According to PBE+D3(BJ), a neutral S-on-W antisite (site 2 of 4) in W4S5Te3 (Pm) (24-atom cell) (remark: doubtful) has a net μ$_{spin}$ per cell of 0.102 μB and a maximum local spin moment of 0.031 μB.